formula, case, functional, remark, result
underdense amorphous InGaZnO4 of density 5.24 g/cm³, "O atom (bonded to 2 In and 1 Zn; 3.86 Å from the defect) at an O vacancy (charge +2; the missing O was bonded to 1 In, 1 Ga and 1 Zn; nearest metals Ga at 2.4 Å, In at 2.5 Å, Zn at 2.6 Å, Ga at 2.8 Å and Zn at 3.3 Å)", r2SCAN, "not checked against measurements; a learned potential made the glass; without the cell's charged background, about 0.2 eV higher per unit of positive charge; with the core hole its sign may differ", initial-state contribution to the O 1s binding energy shift from the average over O atoms in the defect-free film -0.20 eV; initial-state O 1s core-level binding energy shift relative to the same atom in the defect-free structure -0.03 eV
single germanium atom on the (110) face of aluminum, -, transition-state theory on PBEsol with r2SCAN+rVV10's prefactor, the same calculation in r2SCAN+rVV10 missed its lab check on barriers, "rate constant k_hop(25 °C) per path, easiest direction 4.9 s⁻¹; rate constant k_hop(100 °C) per path, easiest direction 1100 s⁻¹; rate constant k_hop(250 °C) per path, easiest direction 510000 s⁻¹; rate constant k_hop(400 °C) per path, easiest direction 1.6e+07 s⁻¹"